DFT results

gaseous Ti(CH3)Cl2
functional: ωB97X-D3(BJ)
dipole moment: 1.80 D

an isolated pair of neutral Mg and As atoms, lowest electronic state found, positive if the As end is positive
functional: scalar-relativistic r2SCAN
dipole moment (0.2 Å apart): -0.32 D
dipole moment (0.25 Å apart): -0.71 D
dipole moment (0.3 Å apart): -0.15 D
dipole moment (0.35 Å apart): 0.48 D
dipole moment (0.4 Å apart): 0.66 D
dipole moment (0.45 Å apart): 0.83 D